Task: estimate the DFT (r2SCAN) result for an H atom (of a hydroxyl; nearest O at 0.974 and 2.01 Å; its O has Zn at 1.97 Å (which has 4 O), In at 2.14 Å (5 O), In at 2.55 Å (6 O)) at interstitial H (charge +1; as a hydroxyl; nearest metals Zn at 2.3 Å, Ga at 2.6 Å, In at 2.6 Å, In at 2.7 Å and Ga at 2.9 Å) in amorphous multicomponent oxide with In, Ga and Zn cations in a mole ratio of 2:3:1 (remark: such values missed their lab check, which had only other elements; a learned potential made the glass).
Answer: nuclear quadrupole coupling constant C_Q of ²H 0.267 MHz and quadrupolar asymmetry 0.04

Q: What does PBEsol in Quantum ESPRESSO on r2SCAN+rVV10 geometries give for an orthorhombic (Pca2_1) ZrO2(001) ferroelectric capacitor with N-terminated WN(0001) electrodes at zero bias (8-cation-layer monodomain film, abrupt interfaces, NiAs-type WN electrodes strained to match, cubic fluorite as the polarization reference) (remark: not checked against measurements; the electrode is strained by up to 6.8%; an electrode reconstructed)?
A: The out-of-plane electric field in the film (negative when opposite to the polarization) is 11.5 MV/cm.

Q: What does hybrid DFT (HSE06) give for Zn_Si point defect close to the interface of amorphous SiO2 on amorphous InGaZnO4 (at a depth of 2.1 Å in amorphous SiO2 from interface 2, 4-fold coordinated by O) (remark: one site in one model; a metastable level; includes a wider rearrangement of the stack; not converged with the cell's size; this method missed its lab check)?
A: The -1/-2 trap level above the valence band edge of amorphous InGaZnO4 is 1.83 eV, the E_C − E_t (-1/-2, a-InGaZnO4) is 0.79 eV, the -1/-2 trap level above the valence band edge of amorphous SiO2 is 2.85 eV and the E_C − E_t (-1/-2, a-SiO2) is 4.62 eV.

Q: What does DFT (r2SCAN) give for Zr at the Σ3 (112)[1-10] symmetric tilt grain boundary in fcc Rh (one solute atom per 0.71 nm²) (remark: not checked against measurements)?
A: The surface segregation energy from a substitutional site in bulk Rh, solute left at its as-cleaved site (negative if bound) is -0.39 eV.

Q: What does PBEsol ΔSCF on r2SCAN+rVV10 geometries give for a Si atom (bonded to 2 Cl, and to O and Ir of the surface) of intact adsorbed SiCl2 on Ir(111)-(2×2)-O (θ = 1/4, fcc sites) (coverage = 0.98/nm2) (remark: its lab check passed, but had no case like this; a bond of the surface opens)?
A: The binding energy of the Si 2p3/2 photoemission line (zero at the Fermi level, calibrated using one measured line) is 100.68 eV.

Task: estimate the r2SCAN+rVV10 result for the reaction O-H* + SbI3 → O-SbI2* + HI (first ligand exchange) on low-cristobalite SiO2(101) with 4.9 single silanol groups per square nanometre (1.63 nm² surface cell) (remark: this method missed its lab check on barriers; a higher saddle may lie on the way).
Answer: activation energy with respect to the adsorbed reactant 0.93 eV, saddle-point energy relative to the separated reactants 0.16 eV, reverse activation barrier measured from the adsorbed final state 0.13 eV and overall barrier height, largest energy difference between any state and a later, higher one, counting desorption 1.22 eV

Q: What does r2SCAN+rVV10 give for a gain peak (mostly the symmetric C-H stretch of CH3 bonded to N; the higher in wavenumber of 2 such) in the infrared difference spectrum (after less before, reacting groups only, field normal to the surface, 20 cm-1 line width) of the step O-H* + Hf(NMe2)4 → O-Hf(NMe2)3* + HNMe2 on Si0.5Ge0.5(100), with OH on each dimer's Si and H on its Ge, on alternate sides of the row (cell area 1.2 nm²) (remark: one random arrangement of the alloy; the product may have lower forms)?
A: The ω_harm is 2936 cm^-1.

Q: What does PBEsol ΔSCF on r2SCAN+rVV10 geometries give for a Cl atom (in Cl5Si2; bonded to Si; one of 5 alike) of the adsorbed product of the step O-H* + Si2Cl6 → O-Si(SiCl3)Cl2* + HCl (SiCl3 = trichlorosilyl) on dimerized Ge(100) (2×1) fully covered by OH/H pairs, one per dimer, with the OH groups in line along one side of the row (coverage = 0.78/nm2) (remark: its lab check passed, but had no case like this; the product may have lower forms)?
A: The E_B(Cl 2p3/2) (adsorbate-free surface E_vac = 0, calibrated to one experimental line) is 205.23 eV.

Q: What does rev-vdW-DF2 give for the reaction SiH2Cl2* → SiH2Cl* + Cl* on Si-terminated PtSi(011) (axes b < a < c) precovered with 5.1 F per nm² (surface cell area 1.58 nm²)?
A: The Cl–Si distance in the transition state, breaking bond is 2.69 angstrom, the imaginary frequency of the transition state (magnitude, rigid slab) is 126 cm^-1, the q_Bader(ads) at the TS is -0.03 e and the ZPE difference between transition state and initial state is -0.01 eV.

Q: What does r2SCAN ΔSCF on r2SCAN+rVV10 geometries give for a surface Cu atom (bonded to 8 Cu, and to C of the adsorbate; 0.1 Å above the adsorbate-free surface's top heavy atom; one of 3 alike) beside intact adsorbed Ru(EtCp)2 on clean Cu(100) (coverage = 0.99/nm2) (remark: its lab check passed, but had no case like this; partly dissociated, with a bond stretched by over 18%)?
A: The binding energy of the Cu 2p3/2 photoemission line (zero at the Fermi level, calibrated using one measured line) is 932.66 eV, the Cu 2p3/2 binding energy shift relative to the substrate peak is -0.14 eV, the initial-state Cu 2p3/2 chemical shift referenced to the substrate signal is -0.34 eV and the final-state component of the Cu 2p3/2 CLS (referenced to the substrate line) is 0.20 eV.

Q: What does PBE0-D3(BJ)/SMD//B3LYP-D4 give for the aqueous cleavage of the Si-O bond of Si(OH)3-OSO2OH (a cluster model of SiO2 in sulfuric acid) by water (helped by NH3) (3 extra explicit H2O, [etchant] = 1 M, associative pathway) (remark: this method missed its lab check)?
A: The overall free-energy barrier ΔG‡ (25 °C, largest climb from the reactants or any earlier minimum) is 36.4 kJ/mol and the log10(k_Eyring/s⁻¹) per bond at 25 °C with 1 mol/L etchant is 6.4.

Task: estimate the DFT (r2SCAN) result for the Be_Si-F_i complex in 4H-silicon carbide (minimum-energy configuration at every charge state) (remark: not checked against measurements).
Answer: lowest principal value of the elastic dipole tensor for q = -1, E_F = E_VBM (positive = expansive) 0.9 eV, elastic dipole P_mid (intermediate eigenvalue, positive for outward expansion of the crystal), charge -1, E_F = VBM 3.6 eV and largest principal value of the elastic dipole tensor in charge state -1 with the Fermi level at the VBM (positive for lattice expansion) 30.0 eV

Q: What does HSE06 ΔSCF on r2SCAN+rVV10 geometries give for a C atom (in C12H31MoN4; bonded to 3 H and N; C-N 1.47 Å; one of 2 alike) of reacted Mo(NtBu)2(NMe2)2 (turned into C12H31MoN4 (with H from the slab, on O)) on dimerized Si(100) (2×1) fully covered by OH/H pairs, one per dimer, with the OH groups in line along one side of the row (coverage = 0.42/nm2) (remark: not checked against measurements; the surface is metastable, as it has a lower form; other products may be lower)?
A: The C 1s XPS binding-energy shift relative to C bonded to 3 H and N in gaseous (tBuN)2(Me2N)2Mo is -0.78 eV.

Task: estimate the HSE06 ΔSCF on r2SCAN geometries result for an In atom (neighbours O at 2.12, 2.15, 2.15, 2.18 and 2.34 Å; nearest metal Zn at 2.99 Å) in amorphous multicomponent oxide with In, Ga and Zn cations in a mole ratio of 5:1:6 (quenched, defect-free, sample ID 6) (remark: not checked against measurements; a learned potential made the glass).
Answer: In 3d core-level binding energy shift relative to the In average in the defect-free film -0.04 eV

Task: estimate the LAK on r2SCAN geometries result for an H atom (neighbours Ga at 1.60 Å (which has 3 O), Ga at 2.05 Å (5 O); nearest O at 2.58 and 2.64 Å) at interstitial H (charge -1; as H on metal; nearest metals Ga at 1.6 Å, Ga at 2.0 Å, Ga at 3.1 Å, Ga at 3.6 Å and Ga at 3.6 Å) in a-Ga2O3 (remark: such values missed their lab check, which had only other elements; a learned potential made the glass; usually not the lowest form at this charge).
Answer: nuclear quadrupole coupling constant C_Q of ²H 0.059 MHz and quadrupolar asymmetry 0.43

Task: estimate the PBEsol on HSE06 geometries result for the Mg_Hf-Nb_Hf complex in monoclinic hafnium dioxide (P21/c, monoclinic) (charge 0, spin 1/2, about C1 symmetry, nucleus: Hf with 7 O at 2.03 to 2.23 Å, 2.17 Å from the atom with the most spin) (remark: this charge is never the stable one).
Answer: Voronoi spin population of the atom -0.011 electrons